C17H13AgClN3S in P-1
functional: r²SCAN+rVV10 shifted to the HSE06 gap
direct absorption onset at α = 1 μm⁻¹: 3.75 eV
theoretical onset energy in excess of the band gap E_g: 0.08 eV
direct absorption onset at α = 10 μm⁻¹: 4.35 eV
α_direct at λ = 589 nm: 0.00 per μm
ideal solar conversion efficiency of a 0.5 micron thick PV cell without phonon-assisted absorption: 0.3 %

BaCu2S3SeSi in P1
functional: r²SCAN shifted to the HSE06 gap
direct absorption onset at α = 1 μm⁻¹: 3.01 eV
theoretical onset energy in excess of the band gap E_g: 0.24 eV
direct absorption onset at α = 10 μm⁻¹: 3.76 eV
α_direct at λ = 589 nm: 0.00 per μm
ideal solar conversion efficiency of a 0.5 micron thick PV cell without phonon-assisted absorption: 4.2 %

Cl6HoK2Li in P2_1/c
functional: r²SCAN+rVV10 shifted to the HSE06 gap
remark: 4f levels left out
direct absorption onset at α = 1 μm⁻¹: 6.92 eV
theoretical onset energy in excess of the band gap E_g: 0.04 eV
direct absorption onset at α = 10 μm⁻¹: 7.00 eV
α_direct at λ = 589 nm: 0.00 per μm
ideal solar conversion efficiency of a 0.5 micron thick PV cell without phonon-assisted absorption: 0.0 %

AgB2Br8Rb in R-3
functional: r²SCAN+rVV10 shifted to the HSE06 gap
direct absorption onset at α = 1 μm⁻¹: 5.09 eV
theoretical onset energy in excess of the band gap E_g: 0.37 eV
direct absorption onset at α = 10 μm⁻¹: 5.58 eV
α_direct at λ = 589 nm: 0.00 per μm
ideal solar conversion efficiency of a 0.5 micron thick PV cell without phonon-assisted absorption: 0.0 %

Ga2O9Y4 in P2_1/c
functional: r²SCAN shifted to the HSE06 gap
direct absorption onset at α = 1 μm⁻¹: 5.45 eV
theoretical onset energy in excess of the band gap E_g: 0.11 eV
direct absorption onset at α = 10 μm⁻¹: 6.27 eV
α_direct at λ = 589 nm: 0.00 per μm
ideal solar conversion efficiency of a 0.5 micron thick PV cell without phonon-assisted absorption: 0.0 %

C10H9NO5S in P-1
functional: r²SCAN+rVV10 shifted to the HSE06 gap
direct absorption onset at α = 1 μm⁻¹: 4.73 eV
theoretical onset energy in excess of the band gap E_g: 0.01 eV
direct absorption onset at α = 10 μm⁻¹: 5.03 eV
α_direct at λ = 589 nm: 0.00 per μm
ideal solar conversion efficiency of a 0.5 micron thick PV cell without phonon-assisted absorption: 0.0 %

Cl8FeHg2K in P-1
functional: r²SCAN+U+rVV10 shifted to the HSE06 gap
direct absorption onset at α = 1 μm⁻¹: 2.97 eV
theoretical onset energy in excess of the band gap E_g: 0.12 eV
direct absorption onset at α = 10 μm⁻¹: 3.32 eV
α_direct at λ = 589 nm: 0.00 per μm
ideal solar conversion efficiency of a 0.5 micron thick PV cell without phonon-assisted absorption: 4.9 %

BrH6N2Rb in C2/c
functional: r²SCAN+rVV10 shifted to the HSE06 gap
direct absorption onset at α = 1 μm⁻¹: 5.53 eV
theoretical onset energy in excess of the band gap E_g: 0.15 eV
direct absorption onset at α = 10 μm⁻¹: 6.56 eV
α_direct at λ = 589 nm: 0.00 per μm
ideal solar conversion efficiency of a 0.5 micron thick PV cell without phonon-assisted absorption: 0.0 %

RbSi2BO6 in P212121
functional: r²SCAN shifted to the HSE06 gap
direct absorption onset at α = 1 μm⁻¹: 8.44 eV
theoretical onset energy in excess of the band gap E_g: 1.21 eV
direct absorption onset at α = 10 μm⁻¹: 9.27 eV
α_direct at λ = 589 nm: 0.00 per μm
ideal solar conversion efficiency of a 0.5 micron thick PV cell without phonon-assisted absorption: 0.0 %

Li2P2Rb2S6 in C2/m
functional: r²SCAN+rVV10 shifted to the HSE06 gap
direct absorption onset at α = 1 μm⁻¹: 3.85 eV
theoretical onset energy in excess of the band gap E_g: 0.36 eV
direct absorption onset at α = 10 μm⁻¹: 4.61 eV
α_direct at λ = 589 nm: 0.00 per μm
ideal solar conversion efficiency of a 0.5 micron thick PV cell without phonon-assisted absorption: 0.2 %

NaO4PbV in P2_1/m
functional: r²SCAN+rVV10 shifted to the HSE06 gap
direct absorption onset at α = 1 μm⁻¹: 4.92 eV
theoretical onset energy in excess of the band gap E_g: 0.37 eV
direct absorption onset at α = 10 μm⁻¹: 4.97 eV
α_direct at λ = 589 nm: 0.00 per μm
ideal solar conversion efficiency of a 0.5 micron thick PV cell without phonon-assisted absorption: 0.0 %

Na2UO4 in Pbca
functional: r²SCAN shifted to the HSE06 gap
direct absorption onset at α = 1 μm⁻¹: 4.48 eV
theoretical onset energy in excess of the band gap E_g: 0.43 eV
direct absorption onset at α = 10 μm⁻¹: 4.65 eV
α_direct at λ = 589 nm: 0.00 per μm
ideal solar conversion efficiency of a 0.5 micron thick PV cell without phonon-assisted absorption: 0.0 %